LDA (VWN) run on As in Cmce, sheet, 4 layers finished: DOS near EF (about ±0.2 eV) = 0.083 states/eV per atom
GGA-PBEsol run on Co2 Fe5 in C2/m, No. 12, (110) face, 11.5 Å thick film (remark: doubtful) finished: DOS near EF (about ±0.2 eV) = 0.843 states/eV per atom, spin polarisation in the vicinity of the Fermi level = -48.16 %
GGA-PBE run on TaSi2 (tantalum disilicide), (0001)-oriented film, t ≈ 11 Å, outermost Ta atoms replaced with Ti finished: DOS near EF (about ±0.2 eV) = 0.750 states/eV per atom
vdW-DF2 run on Bi3 La1 in Pm-3m, No. 221, (111) face, 8.7 Å thick film finished: DOS near EF (about ±0.2 eV) = 0.654 states/eV per atom